DFT results

T2-MgAl2C2 (#164)
functional: DD-r2SCANH
calculated E_gap: 2.83 eV

HfSnO4 (#65), oxygen monovacancy
functional: r2SCAN, against HSE06's band edges
depth of the V_O donor level below the conduction band edge: 1.60 eV
trap depth of the deepest defect level, relative to the nearest band edge: 1.60 eV
acceptor level above the VBM: 4.09 eV

N-wollastonite (YSiO2N) (C2/c), (10-1) surface
functional: r2SCAN
surface formation energy: 1.20 J/m²

TaIr2AlSb2 (I-42d), (110) surface
functional: r2SCAN+rVV10
surface formation energy: 1.79 J/m²

BaCoGeO (#129), compare: mixture
functional: PBEsol against the same mixture relaxed again
PBEsol energy relative to the mixture of competing phases: 63 meV/atom

PaPtSn (#216)
functional: r2SCAN
formation energy per atom: -0.86 eV per atom

Nb3SeS3 (P63/m)
functional: r2SCAN+rVV10
direction-averaged CLTE at 300 K (full QHA with r2SCAN): 8.5 ppm/K
r²SCAN fraction of the positive part of CTE(300 K) compensated by modes with γi < 0: 0.00 %

Ce2Mn2C3 (C2/m)
functional: PBEsol
shear elastic modulus: 65 GPa
Young modulus: 171 GPa

MgTiGe3O9 (#2), neutral oxygen monovacancy, O-rich
functional: r2SCAN
defect formation energy: 4.63 eV

GdCd7Zn8AsTe7Se8 (R3m)
functional: HSE06
calculated E_gap: 1.51 eV

Ta8Nb8InSe6S (#8)
functional: r2SCAN+rVV10
atomic volume: 18.4 Å³ per atom

La3AsTe3 (#198)
functional: PBEsol
formation energy per atom: -1.59 eV per atom

BaSrHf2O6(110) surface (#123)
functional: r2SCAN
surface formation energy: 1.44 J/m²

Ta4RePt2 (P21/m), (30-2) surface
functional: r2SCAN
surface formation energy: 2.38 J/m²

W4Te7Se (#186)
functional: r2SCAN+rVV10
net magnetization: 0.00 μB per atom

Cu16Zn8Sn7AsPTe7Se24 (#8)
functional: HSEsol
calculated E_gap: 0.40 eV

MoRe2As7 (Cmce)
functional: r2SCAN+rVV10
formation energy per atom: -0.22 eV per atom

InGa2Al3As6 (P31m)
functional: r2SCAN
atomic volume: 23.7 Å³ per atom

Co6Ir4Zn2Ga7Al(001) surface (#12)
functional: PBEsol
electron work function: 5.06 eV

Hf3Pb2C2 (P-6m2)
functional: r2SCAN
elongation of the equilibrium morphology: 1
Wulff shape flatness: 4.35
surface area fraction of the dominant form on the equilibrium crystal shape: 70 %
surface energy weighted by Wulff facet area fractions: 0.67 J/m²
formation energy ΔEf for a 5 nm crystallite: -0.590 eV per atom
sphericity of the Wulff shape: 0.63

Li4Sc3Zr7Ir8Cu3Sn6Sb4 (#8)
functional: r2SCAN
K0: 137 GPa

CsAg2VO4 (#122)
functional: r2SCAN+rVV10
calculated smallest valence-to-conduction band separation at the same k-point: 2.31 eV

Sc8InS4(310) surface (#87)
functional: r2SCAN
surface formation energy: 1.10 J/m²

Tc3Si(100) surface (#12), slab: large
functional: r2SCAN
energy of nitrogen adsorption with the regularized-restored SCAN (r²SCAN) functional: -1.57 eV
energy of oxygen adsorption with the regularized-restored SCAN (r²SCAN) functional: -1.19 eV
r2SCAN adsorption energy of N relative to that of O: -0.38 eV